Calculated properties

TaRu2Al [P4/mmm] was studied in PBEsol, where its stiffness matrix element C13 equals 152.6 GPa, its stiffness matrix element C33 equals 446.9 GPa, its stiffness matrix element C44 equals 117.4 GPa, its ħω_p (directional average) equals 3.582 eV, its bare in-plane plasma frequency ω$_{p}$,ab equals 4.066 eV and its free-carrier plasma energy in the c direction equals 2.331 eV.